Q: What does r2SCAN+rVV10 give for bare Al(111) following oxygen adsorption, 10.9 × 10¹⁴ cm⁻² O added (0.83 nm² cell) (remark: from a provisional projection)?
A: The baseline mean ICOHP per surviving Al–Al back bond, prior to modification, surface Al that goes on to bond 2 added O is -1.97 eV and the back-bond strength as mean ICOHP after modification, intact Al–Al bonds of surface Al bonded to 2 added O is -1.52 eV.

Q: What does ωB97M-V//ωB97X-D3(BJ) give for H + SiH3Cl → HCl + SiH3 (abstraction, gas phase) (remark: this method missed its lab check on activation energies; a lower saddle may exist)?
A: The 298 K activation enthalpy for the doublet channel measured from the separated-reactant asymptote is 82.0 kJ mol⁻¹.

Q: What does r2SCAN+rVV10 give for the etch step (*O)(*Si)(*SiCl)SiCl + HCl(g) → (*Si)(*SiCl)SiCl2···*OH (HCl adding across the Si-O back bond; O inserted in one of its back bonds) on Si(100)-2×1 with the dangling bond of every dimer atom saturated by one Cl (1.18 nm² cell)?
A: The difference in outward supercell dipole between the transition state and the starting surface (TS minus surface) is -0.10 e Å, the Hirshfeld charge at the saddle point on the Si atom taking part in the reaction is 0.23 e, the Hirshfeld charge at the saddle point on the O atom taking part in the reaction is -0.18 e, the Hirshfeld charge at the saddle point on the Cl atom taking part in the reaction is -0.21 e, the Hirshfeld charge at the saddle point on the H atom taking part in the reaction is 0.12 e and the shift in the cell's outward dipole moment in the adsorbed-product state, referenced to the surface before the step is -0.04 e Å.

Q: What does r²SCAN give for a nitrogen substitutional on oxygen in InGaZnO4 (indium gallium zinc oxide) (space group P2/m) (Ga and Zn ordered in rows, charge 0, Cs symmetry)?
A: The mean N–Ga distance (defect N to 2 Ga neighbours) is 1.916 Å and the net μ_spin is 1 Bohr magnetons.

Task: estimate the HSE06 ΔSCF on r2SCAN+rVV10 geometries result for a surface N atom (bonded to 2 Si, and to Hf of the adsorbate; 1.4 Å below the adsorbate-free surface's top heavy atom) beside the adsorbed product of the step N-H* + HfCl4 → N-HfCl3* + HCl on (0001) surface of β-Si3N4 with NH2 and NH coverages of 6.0 and 6.0 nm⁻² (coverage 0.67 per nm²) (remark: its lab check passed, but had no case like this; the product may have lower forms).
Answer: N 1s XPS binding energy referred to the vacuum level of the surface before adsorption and calibrated to a single measured peak 399.93 eV and EB(N 1s) − EB(substrate N 1s) -0.50 eV

Q: What does r2SCAN-D4//ωB97X-D3(BJ) give for electron-impact dissociative attachment of MnI(CO)2 gas forming Mn(CO)2 and I⁻ (remark: not checked against measurements)?
A: The minimum energy thermochemically required for the reaction at 0 K is -0.42 eV.

Task: estimate the r2SCAN+rVV10 result for Pca2₁ ZrO2 with La on 6.25% and Mo on 3.12% of the cation sites (stress-free, one quasi-random Zr29La2MoO64 cell, single domain, axis 1 the long one and 3 along the polarization as counted from fluorite) (remark: not checked against measurements).
Answer: d33 piezoelectric coefficient -3.8 pm/V, d31 piezoelectric coefficient -7.4 pm/V, d32 piezoelectric coefficient -3.0 pm/V, d15 piezoelectric coefficient -4.4 pm/V, d24 piezoelectric coefficient 8.7 pm/V and effective piezoelectric coefficient d33,f of a clamped film along c -6.63 pm/V

Task: estimate the DD-r2SCAN result for a vanadium substitutional on indium in c-indium sesquioxide (on the In site with 6 O neighbours at a mean 2.19 Å, net spin 1 μB at charge +1 and 2 μB at charge 0) (remark: the carrier changes its orbital on the way; the host also self-traps holes; such barriers missed their lab check, and real ones can be far lower).
Answer: Marcus barrier for valence-band hole capture by the 0 charge state 0.37 eV

Task: estimate the ωB97M-V/C-PCM//B3LYP-D4 result for F⁻ attack on the germanium model cluster GeH(GeH3)F-GeH3 with Ge–Ge bond rupture in aqueous solution (3 further explicit waters, etchant at 1 mol/L, associative path) (remark: this method missed its lab check; ωB97M-V's barriers for Ge and SiGe are far above those from measured etch rates).
Answer: ΔG‡ at 25 °C (maximum rise in G from the reactants or any prior minimum) 110.4 kJ mol⁻¹ and decadic logarithm of the Eyring–Polanyi rate per bond in s⁻¹ at 25 °C with etchant at 1 mol dm⁻³ -6.6

Q: What does LAK ΔSCF on r2SCAN geometries give for an Al atom (bonded to 7 Ti at 2.73 to 2.89 Å and 2 Hf at 2.76 to 3.02 Å; in the electrode's outer plane) in a stack of Ti3AlC(001)/amorphous HfO2/Ti3AlC(001) (remark: atoms' shifts narrowly missed their lab check; one small model of the interface; the stack's own moments are left out; the frozen core made Al's shifts 12% off in test molecules)?
A: The Al 2p core-level shift (CLS) with respect to the mean line inside the electrode is -0.55 eV.

Q: What does harmonic transition-state theory on optB88-vdW//rev-vdW-DF2 give for the reaction Ru(EtCp)* → Ru(cyclo[C(CHCH3)CHCHCHCH])* + H* on Ru(0001) (remark: the same calculation in rev-vdW-DF2 missed its lab check on barriers)?
A: The log10(kf/s⁻¹) at 200 °C is 5.0, the log10(kf/s⁻¹) at 300 °C is 6.3, the log10(kf/s⁻¹) at 400 °C is 7.2 and the log10 of the site-normalized backward rate constant in s⁻¹ at unit coverages, 300 °C is 6.8.

Q: What does r2SCAN with HSE06 band edges give for an iron substitutional on magnesium in MgO (magnesium monoxide) (remark: this method missed its lab check on levels)?
A: The zero-phonon energy for electron capture at a centre of charge +1 is 3.29 eV, the structural relaxation energy after a defect of charge +1 captures an electron is 1.13 eV, the mean phonon energy ħω for electron capture at q = +1 is 77 meV, the HR factor S, lower limit (e⁻ capture, charge state +1) is 14.8, the classical barrier height Eb for radiationless electron capture at defect charge +1 is 1.04 eV and the emission bandwidth at 300 K for electron capture by a center of charge +1 is 0.73 eV.